Simulation summary

We ran DFT (LDA) on TaAlO4 [I41md, tetragonal] (remark: doubtful: it includes the strain energy of another functional's geometry) and found that its ΔH_f is -3.26 eV/atom.
We ran DFT (r2SCAN) on a sheet of VSe2 (remark: without LO-TO splitting) and found that its highest optical phonon frequency at Γ is 357 cm^-1.
When ScBSb2 [P3m1] is calculated with DFT (PBE), the ΔH_f is 0.19 eV/atom.
When Sn4Pt [Ccce, orthorhombic] is calculated with DFT (PBEsol), the electronic DOS in a window of about ±0.4 eV centered on the Fermi energy is 0.347 states/eV per atom.